Computed values

Formula	Space group	Case	Method	Density of electronic states g(E) within roughly 0.2 eV on either side of the Fermi level [states/eV per atom]
Na4Si3Ge	Pmm2	+1% biaxial strain in the (010) plane	WC	0.268